Simulation summary

bare Cu(111), Cl atom (bonded to Al, and to Cu of the surface; one of 2 alike) of intact adsorbed AlCl3, coverage 1.14 per nm²
functional: r2SCAN ΔSCF on r2SCAN+rVV10 geometries
remark: its lab check passed, but had no case like this
binding energy E$_b$ of the chlorine 2p3/2 level with respect to the Fermi energy after calibration to one experimental line: 198.54 eV